crystal  case  functional  remark  onset of the O K-edge absorption (where the cross-section reaches 0.25 Mb) [eV]  centroid of the O K-edge absorption (over 528 to 548 eV) [eV]  peak energy of the O K-edge absorption (1st of 3 peaks) [eV]  peak energy of the O K-edge absorption (2nd of 3 peaks) [eV]  peak energy of the O K-edge absorption (3rd of 3 peaks) [eV]
reduced-density amorphous InGaZnO₄ (ρ = 4.75 g cm⁻³)  O atom (neighbours Ga at 1.96 Å (which has 4 O), In at 2.19 Å (5 O), In at 2.21 Å (5 O), In at 2.25 Å (5 O); 2.71 Å from the defect) at an O vacancy (charge +2; the missing O was bonded to 2 In, 1 Ga and 1 Zn; nearest metals Ga at 2.1 Å, In at 2.2 Å, In at 2.7 Å, Zn at 2.9 Å and Ga at 3.1 Å), 1 eV broadening, energy scale calibrated to ZnO's measured peak  r2SCAN with a full core hole  such values missed their lab check; a learned potential made the glass; includes a lasting rearrangement of the glass  532.10  538.55  533.3  536.3  545.5